Simulation summary

- stannite copper cadmium germanium selenide, (100) surface plane, 11.5-Å-thick slab: DFT-PBEsol ionization potential 5.6 eV
- SrPd2AsP (I4mm), neutral Sr interstitial, 25-atom cell: DFT-r2SCAN density of states within about 0.4 eV of the Fermi level 0.322 states/eV per atom